Calculated properties

Compound; Symmetry; Functional; Result
ordered Cs₀.₅K₀.₅ClF₂; R3̄m, no. 166; HSE06 hybrid DFT; net magnetic moment 0.00 μB per atom
mercury(II) amidochloride (Hg(NH₂)Cl); Pmma, no. 51; r²SCAN+rVV10; formation energy -0.45 eV per atom
RbGaSi₂O₆; C222₁, no. 20; r2SCAN meta-GGA; volume 15.8 Å³ per atom
NaLi2; Fd-3m; isotropic Eliashberg theory in PBEsol; superconducting temperature by isotropic Eliashberg theory 0.0 K
Tl3(BH4)Cl2; Amm2; vdW-DF-cx; density 6.04 g/cm³
PbBO₂F; P2₁, no. 4; r2SCAN meta-GGA; net magnetic moment 0.00 μB per atom
SrGa₆; P4/mmm, no. 123; r2SCAN meta-GGA; volume 20.9 Å³ per atom
SnCN2; R-3m; r2SCAN meta-GGA; "density 4.06 g/cm³; energy above competing phases 259 meV/atom; cohesive energy 4.86 eV/atom"